crystal  case  method  remark  result
SiH3⁻ formation from Zr(SiH3)4 by gas-phase DEA with loss of neutral Zr(SiH3)3  -  PBE0-D3(BJ)//ωB97X-D3(BJ)  not checked against measurements  thermochemical threshold energy at 0 K 0.96 eV
amorphous Si3N4 film surface with NH2 and NH site densities of 4.3 and 4.3 nm⁻², respectively  tetrakis(dimethylamido)hafnium adsorbed on a full inhibitor layer of 1,2,4-triazole (bound by triazole + NH2* → C2H2N3* + NH3; 3.4 per nm²), less one molecule per cell,, 1.16 nm² surface unit cell  rev-vdW-DF2//r²SCAN+rVV10  not checked against measurements; one patch of a glass that a learned potential made; the slab has a lower form  molecular adsorption energy (negative if bound) -1.06 eV